Within r2SCAN+rVV10, orthorhombic SbTe [Imm2] is found to have a dNN(Sb–Te) of 2.91 Å.
Sr2GaOsO6 [Fm-3m] was studied in r2SCAN, where its dNN(Os–O) equals 1.95 Å, its dNN(Ga–O) equals 1.96 Å and its dNN(Sr–O) equals 2.77 Å.